Simulation summary

| Compound | Symmetry | Case | Theory | Average displacement of first-nearest-neighbor atoms away from the defect site [Å] | Largest displacement of a host atom [Å] |
|---|---|---|---|---|---|
| KBaVF₆ | P3m1 | neutral F monovacancy (site 1 of 2), 27-atom supercell | DFT-r2SCAN | 0.045 | 0.405 |